Computed values

ordered Hf0.5Zr0.5O2 (Pc), complex formed by W incorporated on the Hf sublattice and Al incorporated on the Hf sublattice, ordered alloy, lowest-energy configuration for each charge state by DFT-HSE06 (remark: the supercell may bias an open shell's anisotropy; not checked against measurements) → defect level E(0/-1) − Ev, hydrostatic strain with ΔV/V₀ = -1.5% 3.906 eV, defect level E(0/-1) − Ev, hydrostatic strain with ΔV/V₀ = +1.5% 3.834 eV, ε(0/-1) − E_VBM at -2% biaxial (001) strain 3.899 eV, thermodynamic transition level ε(0/-1) relative to the valence band maximum, uniaxial stress along [100] giving -1% strain 3.840 eV, thermodynamic transition level ε(0/-1) relative to the valence band maximum, uniaxial stress along [100] giving +1% strain 3.892 eV